DFT results

With r2SCAN, we obtain for La8Co2Ir in C2/m, #12 an orbital-resolved DOS at EF for La 5d (eV⁻¹ per La atom) of 0.87, an orbital-resolved DOS at EF for La 4f (eV⁻¹ per La atom) of 0.086, an orbital-resolved DOS at EF for Co 3d (eV⁻¹ per Co atom) of 0.51 and an orbital-resolved DOS at EF for Ir 5d (eV⁻¹ per Ir atom) of 0.11.
With r2SCAN, we obtain for LaRh3Si7 in R-3c, #167 an orbital-resolved DOS at EF for La 5d (eV⁻¹ per La atom) of 0.061, an orbital-resolved DOS at EF for La 4f (eV⁻¹ per La atom) of 0.024, an orbital-resolved DOS at EF for Rh 4d (eV⁻¹ per Rh atom) of 0.085 and an orbital-resolved DOS at EF for Si 3p (eV⁻¹ per Si atom) of 0.065.
Calculations on Ti2PdIn in P4/mmm with r2SCAN yield an orbital-resolved DOS at EF for Ti 3d (eV⁻¹ per Ti atom) of 0.85, an orbital-resolved DOS at EF for Pd 4d (eV⁻¹ per Pd atom) of 0.25, an orbital-resolved DOS at EF for In 5s (eV⁻¹ per In atom) of 0.014 and an orbital-resolved DOS at EF for In 5p (eV⁻¹ per In atom) of 0.30.
Calculations on Pt5AuZn2 in Pbam with r2SCAN yield an orbital-resolved DOS at EF for Pt 5d (eV⁻¹ per Pt atom) of 0.90, an orbital-resolved DOS at EF for Au 5d (eV⁻¹ per Au atom) of 0.34 and an orbital-resolved DOS at EF for Zn 3d (eV⁻¹ per Zn atom) of 0.017.
Calculations on SrCaCuGeSi2 in Fmmm, #69 with r2SCAN yield an orbital-resolved DOS at EF for Sr 4d (eV⁻¹ per Sr atom) of 0.21, an orbital-resolved DOS at EF for Ca 3d (eV⁻¹ per Ca atom) of 0.12, an orbital-resolved DOS at EF for Cu 3d (eV⁻¹ per Cu atom) of 0.031, an orbital-resolved DOS at EF for Ge 4s (eV⁻¹ per Ge atom) of 0.002, an orbital-resolved DOS at EF for Ge 4p (eV⁻¹ per Ge atom) of 0.096 and an orbital-resolved DOS at EF for Si 3p (eV⁻¹ per Si atom) of 0.14.
Calculations on Co2PdSn4 in R-3m, #166 with r2SCAN yield an orbital-resolved DOS at EF for Co 3d (eV⁻¹ per Co atom) of 0.99, an orbital-resolved DOS at EF for Pd 4d (eV⁻¹ per Pd atom) of 0.23, an orbital-resolved DOS at EF for Sn 5s (eV⁻¹ per Sn atom) of 0.043 and an orbital-resolved DOS at EF for Sn 5p (eV⁻¹ per Sn atom) of 0.29.
With r2SCAN, we obtain for La2Y3Au4 in P2_1/c, #14 an orbital-resolved DOS at EF for La 5d (eV⁻¹ per La atom) of 1.46, an orbital-resolved DOS at EF for La 4f (eV⁻¹ per La atom) of 0.15, an orbital-resolved DOS at EF for Y 4d (eV⁻¹ per Y atom) of 1.11 and an orbital-resolved DOS at EF for Au 5d (eV⁻¹ per Au atom) of 0.069.
With r2SCAN, we obtain for HfTiN2 in P63/mmc an orbital-resolved DOS at EF for Hf 5d (eV⁻¹ per Hf atom) of 0.034, an orbital-resolved DOS at EF for Ti 3d (eV⁻¹ per Ti atom) of 0.077 and an orbital-resolved DOS at EF for N 2p (eV⁻¹ per N atom) of 0.010.
Calculations on Ni2Al5 in P63/mmc with r2SCAN yield an orbital-resolved DOS at EF for Ni 3d (eV⁻¹ per Ni atom) of 0.44 and an orbital-resolved DOS at EF for Al 3p (eV⁻¹ per Al atom) of 0.23.
With r2SCAN, we obtain for MgZr4Se8 in C2/m, #12 an orbital-resolved DOS at EF for Zr 4d (eV⁻¹ per Zr atom) of 0.95 and an orbital-resolved DOS at EF for Se 4p (eV⁻¹ per Se atom) of 0.11.
With r2SCAN, we obtain for CoNi2Zn in Pmmm, #47 an orbital-resolved DOS at EF for Co 3d (eV⁻¹ per Co atom) of 1.00, an orbital-resolved DOS at EF for Ni 3d (eV⁻¹ per Ni atom) of 0.71 and an orbital-resolved DOS at EF for Zn 3d (eV⁻¹ per Zn atom) of 0.016.
With r2SCAN+U+rVV10, we obtain for Cs2LiNiBr6 in P-3m1 an orbital-resolved DOS at EF for Ni 3d (eV⁻¹ per Ni atom) of 0.24 and an orbital-resolved DOS at EF for Br 4p (eV⁻¹ per Br atom) of 0.42.